Calculated properties

Calculations on C2SSc6 [P-31m] with DFT (r2SCAN) yield a C11 of 190 GPa, a C12 of 43.4 GPa, a C13 of 24.2 GPa, a C33 of 155 GPa, a C44 of 12.5 GPa and a C15 of 10.9 GPa.

Calculations on Y4In3Ga [P4/mmm] with DFT (r2SCAN) yield a plasma frequency ωp of 3.56 eV, a √⟨v_F²⟩ of 5.37 ×10⁵ m/s, a ρ0λ product of 24.1 ×10⁻¹⁶ Ω m², a ħω_p,min of 2.98 eV, a maximum plasma energy ħω_p of 3.82 eV and a ρ × λ (best axis) of 21.4 ×10⁻¹⁶ Ω m².